Simulation summary

[r2SCAN] alpha-quartz SiO2 (space group P3221), interstitial Li, net spin 1 μB at charge 0 and 0 μB at charge -1 (remark: one charge is never the lowest (negative U); one vibration describes it poorly; such values missed their lab check): Huang–Rhys factor in charge state 0, starting from the geometry of charge state -1 = 33, effective mode energy in charge state 0, one-dimensional 0/-1 configuration coordinate = 59 meV, effective mode energy in charge state -1, one-dimensional 0/-1 configuration coordinate = 39 meV, photoluminescence linewidth at 0 K for recombination of a valence-band hole with the defect in charge state -1 = 0.57 eV